When Co3Ag4Cu (P2/m, No. 10) is calculated with MS0, the total magnetic moment per atom is 0.76 μ_B/atom.
We ran LDA on MnRh (Pm-3m, No. 221) (120° spiral magnetic order) and found that its total magnetic moment per atom is 0.00 μ_B/atom.
When KNiRhCl6 (P-31m, No. 162) is calculated with PBEsol+SOC, the total magnetic moment per atom is 0.22 μ_B/atom.
When Pd2FeCo (Imm2) (on the lattice of Mn2FeCo) is calculated with HSE06, the total magnetic moment per atom is 1.45 μ_B/atom.
We ran HSEsol on UIr2Ge2 (I4/mmm) (remark: not the ground state) and found that its total magnetic moment per atom is 0.41 μ_B/atom.
We ran LDA on AgCrP2S6 (P2/c, No. 13) (+2.4% axial strain in the [001] direction) (remark: not the ground state) and found that its total magnetic moment per atom is 0.30 μ_B/atom.
We ran LMBJ on CrRuP (Pnma) and found that its total magnetic moment per atom is 0.00 μ_B/atom.
When NaMnAs (P4/nmm, No. 129) (under an applied pressure of 4.5 GPa) is calculated with PBEsol, the total magnetic moment per atom is 0.50 μ_B/atom.